{"formula": "Zr₈Al₅N₄", "sg": "P6₃/m, No. 176", "xc": "r2SCAN", "bulk modulus [GPa]": 153}
{"formula": "Cu₂HgIn₂S₅", "sg": "Cm, No. 8", "xc": "r2SCAN", "bulk modulus [GPa]": 69}
{"formula": "BaCu2O(AsO4)", "sg": "P212121", "xc": "r2SCAN", "bulk modulus [GPa]": 66}
{"formula": "BaBe₁₃", "sg": "P6̄, No. 174", "xc": "r2SCAN", "bulk modulus [GPa]": 68}
{"formula": "CoRhAlGe2", "sg": "P3m1", "xc": "r2SCAN", "bulk modulus [GPa]": 156}
{"formula": "Co20B7", "sg": "I4", "xc": "r2SCAN", "bulk modulus [GPa]": 250}
{"formula": "HfTi4N5", "sg": "C2/m", "xc": "r2SCAN", "bulk modulus [GPa]": 278}
{"formula": "ZnMnTeO₆", "sg": "P321, No. 150", "xc": "r2SCAN+U", "bulk modulus [GPa]": 180}